r2SCAN+rVV10 run on KN3 (space group P4/mmm) finished: ρ_calc = 2.02 g/cc, ΔE vs. competing phases = 30 meV atom⁻¹, cohesive energy = 4.04 eV per atom; vs observed: KN3 (I4/mcm): density 2.038 g/cm³